Within ωB97X-D3(BJ), GeH2F2 + HF → GeHF3 + H2 (gas-phase protonolysis) is found to have a Ge-F distance (new bond in the first product) of 1.71 Å, a Ge-F Mayer bond order (new bond in the first product) of 1.02, a Hirshfeld charge on the Ge in the first product of 0.66 e, a H-H distance (new bond in the second product) of 0.76 Å and a H-H Mayer bond order (new bond in the second product) of 1.00.

SiHCl3* → SiHCl2* + Cl* over RuSi(110) in the CsCl structure type, Ru/Si-terminated, carrying 6.2 CO/nm² (0.97 nm² of surface per periodic cell) was studied in optB88-vdW//rev-vdW-DF2 (remark: not checked against measurements; the surface itself rearranges), where its reaction energy (each species adsorbed separately) equals -0.56 eV.

Within PBEsol ΔSCF on r²SCAN+rVV10 geometries, a C atom (bonded to 3 H and N; one of 2 alike) of intact adsorbed SiMe3(NMe2) on p(2×2) asymmetric-dimer phase of clean Si0.5Ge0.5(100) (adsorbed at a surface density of 0.82 × 10¹⁴ per cm²) (remark: not checked against measurements; one random arrangement of the alloy) is found to have a core-level C 1s binding-energy shift (relative to C bonded to 3 H and N in gaseous SiMe3(NMe2)) of -0.23 eV.

Within HSE06 on r²SCAN geometries, an O atom (bonded to 3 In and 1 Zn; 3.25 Å from the defect) at interstitial H (charge -1; as a hydroxyl; nearest metals Zn at 2.3 Å, Zn at 2.4 Å, Zn at 2.7 Å, In at 2.7 Å and In at 3.0 Å) in amorphous In-Zn oxide (In:Zn = 2:1) (remark: such values missed their lab check; a learned potential made the glass; it may ionize in a larger cell; metals trap two of the electrons, and in HSE06 such forms are almost never as stable as charge +1; the sign means little, as η is near 1) is found to have a quadrupole coupling C_Q of ¹⁷O of 1.90 MHz.

Within binary-encounter-Bethe (BEB) theory on G0W0 levels//ωB97X-D3(BJ), gaseous Ni(N2) (name: (dinitrogen)nickel) (remark: not checked against measurements) is found to have a total electron-impact ionization cross section at 8 eV of 0.278 Å², a total electron-impact ionization cross section at 10 eV of 0.955 Å², a total electron-impact ionization cross section at 12 eV of 1.57 Å², a total electron-impact ionization cross section at 15 eV of 2.33 Å², a total electron-impact ionization cross section at 20 eV of 3.71 Å² and a total electron-impact ionization cross section at 30 eV of 5.83 Å².

Within r²SCAN+rVV10, wurtzite ZnO with Na on 4.17% of the cation sites and compensating vacancies on 2.08% of the O sites (stress-free, one quasi-random Zn46Na2O47 cell, uniform polarization reversal through the layered hexagonal structure) is found to have a mean travel of the anions relative to the cations of 1.231 Å and an effective charge of an anion over its travel of -2.00 e.

Within DFT (r2SCAN), ZrN (space group Fm-3m) (under a constant hydrostatic tension of 2 GPa, in tension along [111], other stresses relaxed, stress and strain counted from the hydrostatic state) (remark: past the first instability in r2SCAN) is found to have a transverse strain (along [1-10], at 50% tensile strain) of -4.5 %.

A Zn atom (bonded to 5 O; to 4 O without the defect; 2.73 Å from the defect) at an O vacancy (charge +2; the missing O was bonded to 1 In and 3 Zn; nearest metals Zn at 2.3 Å, In at 2.3 Å, Zn at 2.6 Å, Zn at 2.7 Å and Zn at 2.7 Å) in amorphous indium-zinc oxide (1:3 In:Zn) was studied in HSE06 on r²SCAN geometries (remark: such values missed their lab check; a learned potential made the glass), where its quadrupole coupling C_Q of ⁶⁷Zn equals 25.6 MHz.

a free-standing (101) slab of polar orthorhombic (Pca21) HfO2 with 8 cation layers (polar axis c, 1 × (O²⁻ onto the positive side, O²⁻ off the negative side) per 36 Å² cell) was studied in r²SCAN+rVV10 (remark: not checked against measurements; includes the effect of the field from its faces' net charge; the bare film is only metastable), where its energy change from the bare film (per pair of charges put on the faces, negative if favorable) equals -0.644 eV.

adsorbed WBr on tetragonal WSi2(112) (Si termination, Si precoverage 14.5 nm⁻²) (1.24 nm² of surface per periodic cell) was studied in RPBE//rev-vdW-DF2 (remark: the same calculation in rev-vdW-DF2 missed its lab check on clean surfaces; the surface itself rearranges; the layer rearranges into a lower form than its reference; the search may have missed a lower arrangement of the layer), where its formation energy (against W(s), HBr(g) and H2(g)) equals -0.51 eV and its change in adsorption energy from the clean surface (positive if weaker) equals 0.54 eV.

Al on W's site beside a vacancy of S in free-standing monolayer 2H-WS2 was studied in r²SCAN+rVV10 (remark: such values missed their lab check), where its transition level above valence band (+1/0) equals 0.04 eV, its transition level below conduction band (+1/0) equals 1.94 eV, its transition level relative to the vacuum level (+1/0) equals -5.92 eV, its transition level above valence band (0/-1) equals 1.05 eV, its transition level below conduction band (0/-1) equals 0.93 eV and its transition level relative to the vacuum level (0/-1) equals -4.91 eV.

the gas-phase reaction (EtCp)Rh(CO)₂ + CH3SH → Rh(CH3S)(CO)2 + EtCpH (EtCpH: 1-ethylcyclopentadiene) was studied in transition-state theory with Eckart tunneling on ωB97M-V//ωB97X-D3(BJ) (remark: this method missed its lab check on rates; part of the path wasn't followed, so the barrier may be higher), where its log10 of the reaction probability per collision (100 °C, high-pressure limit) equals -17.0, its log10 of the reaction probability per collision (200 °C, high-pressure limit) equals -14.6, its log10 of the reaction probability per collision (300 °C, high-pressure limit) equals -13.1 and its log10 of the reaction probability per collision (400 °C, high-pressure limit) equals -11.9.

Within r²SCAN ΔSCF on r²SCAN+rVV10 geometries, a C atom (bonded to 3 H and N; one of 2 alike) of intact adsorbed 1,3-dimethylimidazol-2-ylidene on a-SiO2 with F coverage of 4.1 nm⁻² (adsorbed at a surface density of 0.69 × 10¹⁴ per cm²) (remark: its lab check passed, but had no case like this; one small patch, and a learned potential made the glass; the surface is metastable, as it has a lower form) is found to have a core-level C 1s binding energy (from the vacuum level of the adsorbate-free surface, calibrated to one measured line) of 292.32 eV.

Within r²SCAN+rVV10, wurtzite ZnO alloyed with Li and Al at 16.7% and 16.7% of the cation sites, respectively (unstressed, one Zn32Li8Al8O48 SQS, +P to −P along the lowest unconstrained path located, 48 f.u. switched) (remark: not checked against measurements) is found to have a switching barrier of 46.2 meV per formula unit.

gaseous Ir(Me-amd)2 (name: bis(N,N'-dimethylacetamidinato)iridium) was studied in binary-encounter-Bethe (BEB) theory on Hartree-Fock orbitals with an ωB97M-V threshold (remark: not checked against measurements), where its electron-impact ionization rate coefficient (Maxwellian electrons, kT = 2 eV) equals 2e-15 m³/s.

monolayer SnS2 on a polar monolayer of α-In2Se3-type Al2Se3 (1×1 on 1×1 cells, the polar layer strained to fit, the polar layer's dipole towards SnS2, which lies on its fourfold side) was studied in rev-vdW-DF2 (remark: not checked against measurements; rough, as the gap is nearly or fully closed), where its electrostatic potential step (vacuum above minus below) equals 0.939 V.

Within PBEsol on HSE06 geometries, the Zn–Cr complex (Zn_Si–Cr_i) in Si-I (charge +1, spin 3/2, about C3v symmetry, nucleus: Si with 4 Si at 2.34 to 2.40 Å and 1 Cr at 2.57 Å, 2.57 Å from the atom with the most spin, mean of 3 alike) (remark: may be spin-contaminated; the isotropic part lacks core polarization) is found to have an isotropic ²⁹Si hyperfine coupling a of 5.30 MHz and an axial ²⁹Si hyperfine coupling b (A∥ = a + 2b) of 1.37 MHz.

The B–Ti complex (B_Si–Ti_Si) in β-Si3N4 (minimum-energy configuration at every charge state) was studied in DD-r²SCAN (remark: not checked against measurements), where its relaxation volume (charge 0) equals 0.0 Å³.

a bilayer of BiTeBr (Te-Bi-Br from the bottom) midway between AbC AbC and AbC BcA stacking (registry given bottom first, anions in caps) was studied in rev-vdW-DF2 (remark: not checked against measurements; sensitive to the choice of valence shells), where its energy relative to AbC AbC stacking equals 25.17 meV per unit cell and its interlayer spacing between the facing atomic planes equals 3.233 Å.

Within rev-vdW-DF2, the step TiI* + H* → Ti* + HI* on the Si/Ti-terminated Ti5Si3(0001) surface (remark: this method puts whole depositions too far uphill; the program warned about an electronic state) is found to have a reaction energy (each species adsorbed separately) of 3.03 eV.

Within PBE0-D3(BJ)/SMD//B3LYP-D4 with 12 explicit outer waters, the aqueous equilibrium [GaBr(H2O)5]²⁺ + Br⁻ ⇌ [GaBr2(H2O)4]⁺ + H2O (remark: the same calculation in ωB97M-V/SMD missed its lab check; the method's mean absolute error on like measurements is 3.3 log units) is found to have a log10 of the binding constant at 25 °C of -3.8.

An Ir atom occupying a N lattice site in N5 Ta4 (space group I4/m, #87) (lowest-energy inequivalent site, rich limits bounded by the elemental phases or spontaneous vacancy formation, competing compounds not considered) was studied in RPBE on r²SCAN geometries (remark: not checked against measurements), where its solution energy (Ta-rich, Ir from bulk Ir) equals 1.97 eV and its solution energy (N-rich, Ir from bulk Ir) equals 3.38 eV.

Re_4 cluster on bare TaN(100) with a distorted cubic structure of the substrate (adsorbed without reacting with the surface) was studied in DFT-PBEsol (remark: the same calculation in r2SCAN+rVV10 missed its lab check; rests on an intact structure that is metastable against reacting with the surface; a soft, vacancy-free slab, unlike the real crystal), where its energy of the heaped or upright form less the flat-lying form equals 0.93 eV.

A Ga atom (bonded to 4 O; 2.28 Å from the defect) at interstitial H (charge +1; as a hydroxyl; nearest metals Ga at 2.3 Å, Ga at 2.5 Å, In at 2.7 Å, In at 2.8 Å and Ga at 3.3 Å) in amorphous indium-gallium oxide (1:1 In:Ga) was studied in HSE06 on r²SCAN geometries (remark: such values missed their lab check; a learned potential made the glass; includes a lasting rearrangement of the glass), where its quadrupole coupling C_Q of ⁷¹Ga equals -20.2 MHz.